Relaxed structures from a DFT study of the reaction Mo(CH2CHCH2)Cp(CO)2* + O* → Mo(CH2CHCH2)(CO)2* + cyclo[CH(O)CHCHCHCH]* on Mo(110) precovered with 9.1 O per nm²

They can include metastable forms and reference structures, such as a clean host or a free molecule. Learned potentials proposed many of the starting structures, and made any amorphous part.

A slab (Mo100O16), relaxed in rev-vdW-DF2 with the first 50 atoms held:
116
Lattice="13.6343 0 0 -4.5448 12.8545 0 0 0 25" pbc="T T F"
Mo 0 0 6
Mo 2.727 0 6
Mo 5.454 0 6
Mo 8.181 0 6
Mo 10.907 0 6
Mo -0.909 2.571 6
Mo 1.818 2.571 6
Mo 4.545 2.571 6
Mo 7.272 2.571 6
Mo 9.998 2.571 6
Mo -1.818 5.142 6
Mo 0.909 5.142 6
Mo 3.636 5.142 6
Mo 6.363 5.142 6
Mo 9.089 5.142 6
Mo -2.727 7.713 6
Mo 0 7.713 6
Mo 2.727 7.713 6
Mo 5.454 7.713 6
Mo 8.181 7.713 6
Mo -3.636 10.284 6
Mo -0.909 10.284 6
Mo 1.818 10.284 6
Mo 4.545 10.284 6
Mo 7.272 10.284 6
Mo 0.909 1.286 8.226
Mo 3.636 1.286 8.226
Mo 6.363 1.286 8.226
Mo 9.089 1.286 8.226
Mo 11.816 1.286 8.226
Mo 0 3.856 8.226
Mo 2.727 3.856 8.226
Mo 5.454 3.856 8.226
Mo 8.181 3.856 8.226
Mo 10.907 3.856 8.226
Mo -0.909 6.427 8.226
Mo 1.818 6.427 8.226
Mo 4.545 6.427 8.226
Mo 7.272 6.427 8.226
Mo 9.999 6.427 8.226
Mo -1.818 8.998 8.226
Mo 0.909 8.998 8.226
Mo 3.636 8.998 8.226
Mo 6.363 8.998 8.226
Mo 9.089 8.998 8.226
Mo -2.727 11.569 8.226
Mo 0 11.569 8.226
Mo 2.727 11.569 8.226
Mo 5.454 11.569 8.226
Mo 8.181 11.569 8.226
Mo 8.187 0.004 10.433
Mo 7.258 2.577 10.413
Mo 9.992 2.55 10.445
Mo 6.347 5.143 10.438
Mo 9.077 5.103 10.402
Mo 5.455 7.708 10.438
Mo 10.867 7.731 10.448
Mo 4.573 10.267 10.447
Mo 5.468 0.026 10.47
Mo 13.623 0.016 10.479
Mo 2.723 0.064 10.454
Mo 1.802 2.616 10.479
Mo 4.553 2.601 10.472
Mo 12.722 2.563 10.455
Mo 11.776 5.146 10.458
Mo 0.874 5.175 10.475
Mo 3.629 5.157 10.47
Mo 2.724 7.721 10.482
Mo 8.153 7.678 10.463
Mo -0.045 7.75 10.496
Mo -0.926 10.337 10.473
Mo 1.829 10.3 10.482
Mo 7.272 10.268 10.481
Mo 9.963 10.292 10.451
Mo 6.376 12.831 10.502
Mo 8.165 3.812 12.539
Mo 9.014 1.3 12.586
Mo 10.871 3.858 12.575
Mo -0.127 4.019 12.625
Mo 7.301 6.334 12.563
Mo 9.931 6.285 12.648
Mo -1.075 6.663 12.648
Mo 9.181 8.814 12.634
Mo 3.61 8.942 12.646
Mo 6.373 1.195 12.675
Mo 11.751 1.312 12.685
Mo 3.574 1.386 12.702
Mo 5.469 3.766 12.679
Mo 2.67 3.963 12.719
Mo 4.549 6.353 12.715
Mo 1.735 6.494 12.745
Mo 0.809 9.056 12.741
Mo -1.895 9.339 12.689
Mo 2.73 11.479 12.658
Mo 8.273 11.458 12.684
Mo 5.422 11.567 12.677
Mo -0.059 11.651 12.728
Mo -2.714 11.853 12.651
Mo 0.818 1.489 12.795
Mo 6.363 8.957 12.777
O -2.707 7.691 13.716
O 9.864 10.411 13.717
O 10.305 0.381 13.815
O 13.153 0.355 13.819
O 6.054 7.295 13.832
O 6.788 10.586 13.843
O 5.09 2.156 13.877
O 2.214 2.322 13.903
O 4.173 4.713 13.894
O 1.235 4.834 13.856
O 3.223 7.338 13.871
O 0.339 7.402 13.892
O 2.335 9.869 13.864
O -0.468 10.026 13.948
O 1.456 12.437 13.874
O -1.37 12.612 13.926
